{"formula": "γ-TiCu", "sg": "P4/nmm", "case": "(101)-oriented surface, thickness t = 11.1 Å", "xc": "r2SCAN", "surface energy [J/m2]": 2.40}
{"formula": "ordered Ge0.5Sn0.5O2", "sg": "Cmmm", "case": "(010)-oriented surface, thickness t = 6.6 Å", "xc": "PBE+D3(BJ)", "ionization energy [eV]": 7.50}
{"formula": "Fe2CoNi", "sg": "Pmmm", "case": "(110)-oriented surface, thickness t = 8.1 Å", "xc": "PBEsol", "density of states within about 0.2 eV of the Fermi level [states/eV per atom]": 1.105, "spin polarisation near the Fermi level [%]": -57.27, "largest spin moment on one atom [μB]": 2.721}
{"formula": "TaNbC2", "sg": "P-6m2", "case": "(11-20) surface, 5.6 Å film", "xc": "revPBE", "work function [eV]": 3.65}
{"formula": "Ta2NbN3", "sg": "P-62m", "xc": "PET-OMat-S (machine-learned potential)", "formation energy [eV/atom]": -1.17}
{"formula": "InGaAlSb3", "sg": "P3m1", "case": "(11-20)-oriented surface, thickness t = 8.9 Å", "xc": "PBEsol", "electron affinity [eV]": 4.02}
{"formula": "NbNO", "sg": "I41md", "xc": "MACE-MPA-0 (machine-learned potential)", "formation energy [eV/atom]": -1.68}
{"formula": "Cs2Pb2IBr5", "sg": "I4/mmm", "xc": "r2SCAN", "density [g/cm³]": 4.624, "mean distance to the nearest neighbour [Å]": 3.236, "lattice constant a [Å]": 8.397, "lattice constant c [Å]": 12.29, "mean distance from Br to its 2 nearest neighbours [Å]": 2.972, "mean distance from I to its 2 nearest neighbours [Å]": 3.164}
{"formula": "ZrPtGe2", "sg": "Pmn2_1", "case": "(100)-oriented surface, thickness t = 6.2 Å", "xc": "MS2", "density of states within about 0.2 eV of the Fermi level [states/eV per atom]": 0.480}
{"formula": "Y2AlSi2", "sg": "Immm", "case": "Ga atom occupying a Si lattice site (GaSi), doped with 6.25% gallium", "xc": "PW91", "density of states within about 0.4 eV of the Fermi level [states/eV per atom]": 0.463}
{"formula": "wurtzite ZnSe", "sg": "P6_3mc", "case": "Sb atom occupying a Se lattice site (SbSe), 1-in-18 doping, with +2% equibiaxial strain parallel to (0001)", "measured": "undoped ZnSe (wurtzite, P63mc): band gap = 2.8 eV (300 K, direct)", "xc": "HSE06", "computed widest gap near the Fermi level [eV]": 1.520, "computed gap between filled and empty levels [eV]": 0.302, "net spin moment of the cell [μB]": 1, "largest spin moment on one atom [μB]": 0.241}
{"formula": "Hf12As2S19Se3", "sg": "R3", "case": "middle dopant pair", "xc": "r2SCAN+rVV10", "remark": "doubtful: it includes the strain energy of another functional's geometry", "interaction energy of the pair (negative for attraction) [eV]": -0.118}
{"formula": "GeSi2N4", "sg": "P2_1/m", "case": "neutral Si-on-Ge antisite (SiGe), 28-atom supercell, referenced to the pure elements", "xc": "PBEsol", "formation energy [eV]": -2.45}
{"formula": "bcc Fe", "sg": "Im-3m", "case": "(111)-oriented surface, thickness t = 4.9 Å", "xc": "LDA", "density of states within about 0.2 eV of the Fermi level [states/eV per atom]": 1.187, "spin polarisation near the Fermi level [%]": -41.19, "largest spin moment on one atom [μB]": 2.967}
{"formula": "LiGe2N3", "sg": "Cmc21", "case": "(110) surface, 4.8 Å film", "xc": "r2SCAN", "electron affinity [eV]": 2.98}
{"formula": "In2AlN3", "sg": "Cmc2_1", "case": "(100)-oriented surface, thickness t = 15.4 Å", "xc": "PBE", "ionization energy [eV]": 5.18}
{"formula": "ordered Sn0.5Si0.5O2", "case": "(010) thin film, ~9 Å thick ({100} of the parent tetragonal lattice), outermost O replaced by Se", "xc": "HSE06", "computed band gap [eV]": 1.58}
{"formula": "Sn", "sg": "Cmce", "xc": "PBE", "density of states within about 0.4 eV of the Fermi level [states/eV per atom]": 0.562}
{"formula": "wurtzite AlP", "sg": "P6_3mc", "measured": "AlP (F-43m): band gap = 2.45 eV (300 K)", "xc": "GW (G₀W₀@PBEsol)", "computed band gap [eV]": 2.72}
{"formula": "RhNiAs", "sg": "P4/nmm", "xc": "PBEsol", "density of states within about 0.4 eV of the Fermi level [states/eV per atom]": 0.252}
{"formula": "ZrAl", "sg": "P4/mmm", "xc": "r2SCAN+rVV10", "resistivity times mean free path, ρλ (along c) [10⁻¹⁶ Ω m²]": 12.87}
{"formula": "Fe2CoPt2Ni3", "sg": "C2/m", "xc": "MACE-MPA-0 (machine-learned potential)", "volume [Å³/atom]": 12.7}
{"formula": "2H-MoSe2", "case": "neutral vacancy on the Se sublattice (VSe), Mo-rich case, periodic cell with 24 atoms", "xc": "MACE-MPA-0+D3(BJ) (machine-learned potential)", "formation energy [eV]": 1.87}
{"formula": "HfO2", "sg": "P42/nmc", "case": "(100) surface, 5.4 Å film", "measured": "HfO2 (phase not stated): electron affinity = 2.7 eV", "xc": "PBE", "electron affinity [eV]": 2.21}